Simulation summary

crystal, symmetry, case, method, remark, result, experimental value
K2TaNbO6, R3m, "Nb-site Zr, sublattice concentration 1/4", DFT (PBE), -, "lattice parameter along the a axis 5.748 Å; unit-cell edge length c 14.11 Å; ⟨dNN⟩ (dopant site, 6-fold coordination) 2.105 Å; change in cell volume per atom 1.657 %", -
MnFeO3, R3c, -, CHGNet 0.3.0 (machine-learned potential), not the ground state, average volume per atom 10.8 A^3/atom, -
ZrTiNiSi3, Amm2, "(010) surface, 3.7 Å film", RPBE, -, density of states N(E) averaged over approximately EF ± 0.2 eV 1.066 states/eV per atom, -
α-zirconium, P63/mmc, "neutral vacancy, pure-element reservoirs, 36-atom supercell", TPSS, doubtful: it includes the strain energy of another functional's geometry, formation energy E_f 2.45 eV, "Zr (β (bcc), Im-3m): vacancy formation energy = 1.75 eV"
ordered MgSe0.4Te0.6 (100), C2/m, film 4.6 angstroms in thickness, PBEsol+D3, -, ionization potential (IP) 5.38 eV, -
CdO, F-43m, "(110) surface, 5.4 Å film", PBE+D3, -, ionization potential (IP) 5.52 eV, -
RuNiGeSi, P21, "Au substituting for Ru, 12.5% Au", r2SCAN meta-GGA, -, "lattice parameter along the a axis 4.677 Å; b-axis lattice constant 4.669 Å; unit-cell edge length c 4.723 Å; ⟨dNN⟩ (dopant site, 13-fold coordination) 2.752 Å; change in cell volume per atom 1.558 %", -
ordered CoSi0.75Ge0.25, Im-3m, -, DFT (PBEsol), -, density of states N(E) averaged over approximately EF ± 0.4 eV 0.694 states/eV per atom; spin polarization around the Fermi energy -32.91 %; maximum site-projected spin moment 0.533 Bohr magnetons; excess enthalpy over a mechanical mixture of Pm-3m CoSi and Pm-3m CoGe 28.12 meV atom⁻¹, -
CdHgSSe, Pmm2, "neutral S on the Hg site, pure-element reservoirs, 32-atom supercell", r2SCAN meta-GGA, doubtful: it includes the strain energy of another functional's geometry, formation energy E_f 2.18 eV, -
NaCrSe2, R-3m, "Se-site I, sublattice concentration 1/14", DFT (PBEsol), -, total magnetization of the cell 22 Bohr magnetons; maximum site-projected spin moment 2.954 Bohr magnetons, -
ordered Ga0.5Al0.5N, P3m1, -, DFT (PBEsol), -, calculated largest gap near EF 2.603 eV; calculated HOMO-LUMO gap 2.603 eV, -
Ti2CN (010), Pmmn, film 8.5 angstroms in thickness, r2SCAN meta-GGA, doubtful: it includes the strain energy of another functional's geometry, surface energy γ 1.52 J m⁻², -